First-principles data

In1 Sc1 Te3 (Cc, No. 9) was studied in MACE-MPA-0 (machine-learned potential) (remark: doubtful: it relaxed to a cell whose proportions differ from the given one's by over 8%), where its formation energy equals -0.73 eV/atom. As1 In2 N1 (Pmm2, No. 25) was studied in GGA-PBE, where its formation energy equals 0.10 eV/atom.